HSE06 on r²SCAN geometries predicts that an In atom (neighbours O at 2.13, 2.17, 2.18, 2.18, 2.28 and 2.47 Å; nearest metal In at 3.09 Å; 4.49 Å from the defect) at an O vacancy (charge +1; the missing O was bonded to 2 In, 1 Ga and 1 Zn; nearest metals Ga at 1.8 Å, Zn at 1.9 Å, In at 2.7 Å, In at 2.7 Å and Zn at 3.3 Å) in amorphous In-Ga-Zn oxide (In:Ga:Zn = 2:1:2) (remark: a learned potential made the glass; this form is never the stable one in HSE06) has a s contribution to the local spin moment in the PAW sphere of 0.002 electrons, a p-orbital spin population in the atom's PAW sphere of 0.001 electrons and a d-orbital spin population in the atom's PAW sphere of 0.001 electrons.
HSE06 on r²SCAN geometries predicts that an In atom (neighbours O at 2.11, 2.12, 2.17, 2.20, 2.23 and 2.48 Å; nearest metal Ga at 3.01 Å; 5.54 Å from the defect) at an O vacancy (charge +1; the missing O was bonded to 2 Ga and 1 Zn; nearest metals Ga at 1.7 Å, Zn at 2.9 Å, Ga at 3.0 Å, Ga at 3.1 Å and Ga at 3.3 Å) in amorphous In-Ga-Zn-O (In:Ga:Zn = 1:3:2) (remark: a learned potential made the glass; this form is never the stable one in HSE06) has a s contribution to the local spin moment in the PAW sphere of 0.002 electrons, a p-orbital spin population in the atom's PAW sphere of 0.001 electrons and a d-orbital spin population in the atom's PAW sphere of 0.001 electrons.